We ran r2SCAN+rVV10 on GdZnI5 (Cc) and found that its enthalpy of formation is -1.2 eV per atom. When Mn2FeAsO6 (R3) is calculated with r2SCAN+U, the average volume per atom is 11 Å^3/atom.